First-principles data

Calculations on the (001) Ba$_8$Sb$_4$H$_2$O surface (space group No. 139) with r²SCAN+rVV10 yield a surface energy of 0.42 J/m^2. Calculations on the (10-1) Na$_7$Sr$_8$Mn$_8$CuH$_{48}$ surface (space group No. 44) with DFT-r2SCAN yield a surface energy of 0.47 J/m^2. Calculations on interstitial Cl in Ta3Ge (space group I-4) with DFT-r2SCAN yield a binding energy of a single interstitial Cl atom of -2.81 eV, a lattice volume expansion due to a single chlorine interstitial of 17.8 Å³ and a change in total magnetization of the cell upon insertion of one Cl atom of 0.00 μB. Calculations on Cu$_{11}$Mn$_{13}$O$_{32}$ (space group No. 12) with r²SCAN+U yield a shear modulus G of 55 GPa and a Young's modulus of 148 GPa. Calculations on the (10-10) Hf$_2$CdN surface (space group No. 194) with DFT-r2SCAN yield a surface energy of 1.73 J/m^2. With DFT-r2SCAN, we obtain for johachidolite CaAlB$_3$O$_7$ an ε$_s$ of 11.1. Calculations on the (001) face of popovite (Cu$_5$O$_2$(AsO$_4$)$_2$) with r²SCAN+U yield a valence band maximum below the vacuum level of 7.43 eV. With r²SCAN+rVV10, we obtain for the (001) ScTaC surface (space group No. 59) a workfunction of 2.90 eV. With TASK, we obtain for indium titanate (space group No. 62) a calculated direct–fundamental bandgap difference (TASK) of 0.02 eV. Calculations on SrCu$_2$Ga$_3$ (space group No. 63) with DFT-r2SCAN yield a B$_0$ of 79 GPa. Calculations on HfMn (space group No. 227) with DFT-r2SCAN yield a minimum swap energy ΔE$_{swap}$ over pairs of unlike atoms of 1.18 eV. Calculations on the (100) Ag$_2$CdGeTe$_2$S$_2$ surface (space group No. 5) with r²SCAN+rVV10 yield a valence band maximum below the vacuum level of 5.09 eV. Calculations on strontium diazide (space group No. 70) with r²SCAN+rVV10 yield a density of 2.80 g/cm^3, a signed distance to the hull of all other phases (positive above) of 52 meV atom⁻¹ and a cohesive energy E$_c$ of 4.68 eV/atom. In the lab, Sr(N3)2 (Fddd) shows a density of 2.73 g/cm³. With r²SCAN+rVV10, we obtain for Ba2NiRh (space group R3m) an IP of the freestanding monolayer of 2.80 eV, a vacuum level offset ΔE$_{vac}$ between the two sides of an isolated layer of 0.00 eV, a calculated band gap shift of the free-standing single layer relative to the bulk of 0.00 eV, a 2D magnetization M$_{2D}$ of a freestanding layer of 3.5 μB per nm² and an exfoliation energy per unit area of 37.2 meV/Å². Calculations on the point defect Cr$_{\mathrm{V}}$ in SnV$_4$O$_{12}$ (space group No. 5) with r²SCAN, against HSE06's band edges yield a donor ionization energy of 1.93 eV, an E$_A$ − E$_V$ of 3.37 eV, an energy separation between the deepest defect level and the nearest band edge of 1.93 eV, a defect emission peak energy of 1.44 eV and a classical capture barrier of 0.59 eV. Calculations on MoPd2 (space group Immm) with DFT-r2SCAN yield a mean atomic volume of 14.8 Å³ per atom.